First-principles data

crystal; system; theory; remark; 0 K thermochemical threshold energy [eV]
gas-phase dissociative electron attachment e⁻ + TiH(vinyl)3 → TiH(vinyl)2 + C2H3⁻; -; r²SCAN-D4//ωB97X-D3(BJ); not checked against measurements; 2.31
gas-phase dissociative ionization e⁻ + SbCl2(OSiMe3) → SbCl2⁺ + OSiMe3 + 2 e⁻; -; ωB97M-V//ωB97X-D3(BJ); not checked against measurements; 12.17
gas-phase dissociative ionization e⁻ + ScH(iPr)2 → ScH(iPr) + iPr⁺ + 2 e⁻; -; CCSD(T)//ωB97X-D3(BJ); not checked against measurements; 10.26
gas-phase ion-pair formation e⁻ + TiCp(NMe2) → TiCp⁺ + NMe2⁻ + e⁻; -; CCSD(T)//ωB97X-D3(BJ); not checked against measurements; 8.91
gas-phase ion-pair formation e⁻ + Cu(nacnac)(NH3) → Cu(NH3)⁻ (as loosely held pieces) + nacnac⁺ (rearranged) + e⁻; nacnac: N,N'-dimethyl-2,4-pentanediiminato; B2GP-PLYP-D3(BJ)//ωB97X-D3(BJ); not checked against measurements; 7.53
gas-phase electron-impact dissociative ionization Pt(CO)3(NH3) + e⁻ → NH3⁺ + Pt(CO)3 + 2e⁻; -; CCSD(T)//ωB97X-D3(BJ); not checked against measurements; 10.34
the gas-phase ion-pair formation e⁻ + TiCl3(SMe) → TiCl3⁻ + SMe⁺ (rearranged) + e⁻; -; PBE0-D3(BJ)//ωB97X-D3(BJ); not checked against measurements; 8.59
gas-phase dissociative electron attachment e⁻ + YCl3(NMe3) → YCl2(NMe3)⁻ + Cl; -; B2GP-PLYP-D3(BJ)//ωB97X-D3(BJ); not checked against measurements; 5.26